Calculated properties

- Ge(100)-(2×1), with one H on each dimer atom, band of the N-C stretch of CH3 bonded to N (mixed with the C-C stretch of CH3 bonded to C; the lower in wavenumber of 2 such; 3 modes per cell) at the reacting site after the step Ge-H* + Hf(NEtMe)4 → Ge-Hf(NEtMe)3* + HNEtMe, 1.3 nm² cell: r2SCAN+rVV10 (remark: not checked against measurements; the product may have lower forms) IR band intensity per simulation cell (electric field along the surface normal) 17 km/mol
- hexagonal lanthanum sesquioxide, substitutional C impurity at the La site (C_La), charge +1, at a 4-fold site of O, 4-fold site of O and a 4-fold site of O, C1 symmetry, local vibrational mode: the highest of 6: DFT-r2SCAN (remark: the structure may be metastable in r2SCAN) proportion of the vibrational mode's kinetic energy localised on the carbon of the defect 0.75, kinetic energy distribution (KED) fraction for the more strongly contributing of 2 O atoms located 1.30 Å from the defect C 0.14, kinetic energy distribution (KED) fraction for the more weakly contributing of 2 O atoms located 1.30 Å from the defect C 0.10, polar angle θ of the displacement relative to c (defect C) 90 °
- amorphous Ga2O3, Ga atom (with a share of the trapped electrons; neighbours O at 1.90, 1.93 and 1.97 Å; nearest metal Ga at 2.50 Å; 1.87 Å from the defect) at an O vacancy holding one H (charge -1; as H on metal; the missing O was bonded to 3 Ga; nearest metals Ga at 1.7 Å, Ga at 1.9 Å, Ga at 2.1 Å, Ga at 3.1 Å and Ga at 3.3 Å): LAK on r2SCAN geometries (remark: such values missed their lab check; a learned potential made the glass; metals trap two of the electrons; includes a lasting rearrangement of the glass) NQCC C_Q for Ga-71 -28.2 MHz, asymmetry parameter of the nuclear quadrupole interaction 0.43
- CpRh(COD)/O2/H2 thermal ALD process for Rh on Rh(100), doses: 10 Pa for 2 s then 100 Pa for 10 s then 100 Pa for 10 s, with 5 s purges, cod: 1,5-cyclooctadiene: a mean-field microkinetic model on r2SCAN+rVV10//rev-vdW-DF2 (worse than guessing on published processes) (remark: this model missed its lab check; the model has no sink for the precursor's carbon, so any that stays limits growth; saturation is unsure, as dense layers rebuild the surface; self-limited growth) net areal density of Rh atoms added per cycle at 200 °C 1.4 atoms/nm², net areal density of Rh atoms added per cycle at 300 °C 1.6 atoms/nm², net areal density of Rh atoms added per cycle at 400 °C 1.2 atoms/nm²
- a free-standing (100) film of 6 cation layers cut from body-centred tetragonal (P42/mnm) ZnO, indexed on a 5.5 × 5.5 × 3.3 Å cell, 2×1 cell, with 4 H2O taken up on each face per 36 Å² cell: r2SCAN on r2SCAN+rVV10 geometries (remark: the same calculation in r2SCAN+rVV10 missed its lab check) specific surface energy (mean of both faces, relative to the crystal and free H2O at 0 K) -0.89 J/m^2, ΔE_ads per H2O vs. the bare slab (exothermic if negative) -0.926 eV
- amorphous InGaZnO_x (In/Ga/Zn molar ratio 1/2/1), O atom (neighbours Ga at 1.85 Å (which has 4 O), In at 2.01 Å (5 O), In at 2.09 Å (5 O)), undefected host, quenched structure no. 5, broadening width 1 eV, energies corrected to reproduce the experimental peak in ZnO: r2SCAN with half a core hole (remark: not checked against measurements; a learned potential made the glass) O K-edge XANES peak height (absolute cross section, peak 1 of 3) 0.87 Mb, O K-edge XANES peak height (absolute cross section, 2nd of 3 peaks) 1.04 Mb, oxygen K-edge X-ray absorption cross section at peak 3 of 3 0.81 Mb
- monoclinic hafnium(IV) oxide, Sr–vacancy complex (Sr_Hf–Vac_O), O site with Hf coordination number 3 and average bond distance 2.08 Å, supercell moment 0 μB for charge +2, 1 μB for charge +1, metastable atomic arrangement for charge +2: DFT-r2SCAN (remark: may be a broken-symmetry spin state; one charge is never the lowest (negative U); one charge would lose its carrier to a band; the host also self-traps holes; such energies were too low in their lab check) E_abs for hole photoemission to the valence band from q = +2 (vertical) 0.22 eV
- clean TiN(100) surface, ordered monolayer of the sulfonic acid C8H18O3S (R-SO3H → RSO3* + ½ H2, R = octyl), molecules packed at 3.74 per nm², 1 to a cell: rev-vdW-DF2 (remark: this kind of calculation missed its lab check; such tilts were far too large) chain tilt angle from the surface normal 52 °